Q: What does ωB97X-D3(BJ) give for the reactant complex of the gas-phase ligand exchange Cu(iPr-amd) + SiH(CH3)3 → CuH + Si(CH3)3(N(C(CH3)(NCH(CH3)2))(CH(CH3)2)) (singlet; iPr-amd: N,N'-diisopropylacetamidinate)?
A: The Cu–N distance (bond broken in the reaction) is 2.02 Å, the copper-nitrogen bond order from Mayer analysis for the bond that the reaction breaks is 0.96, the Si–H distance (bond broken in the reaction) is 1.61 Å, the silicon-hydrogen bond order from Mayer analysis for the bond that the reaction breaks is 0.49, the r(Cu–H) for the bond made in the reaction is 1.55 Å and the Cu–H Mayer BO (bond made in the reaction) is 0.44.

Q: What does ωB97X-D3(BJ) give for the transition state of the gas-phase silylation Cu(iPr-amd) + Si2Cl6 → Cu(SiCl3) + SiCl3N(C(CH3)(NCH(CH3)2))(CH(CH3)2) (singlet path; iPr-amd: N,N'-diisopropylacetamidinate)?
A: The Cu-N distance (breaking bond) is 1.95 Å, the MBO(Cu–N) for the breaking bond is 0.55, the silicon–silicon separation in the breaking bond is 2.99 Å, the MBO of the breaking Si–Si bond is 0.40, the bond-forming Cu···Si distance is 3.07 Å and the forming-bond Cu-Si Mayer BO is 0.06.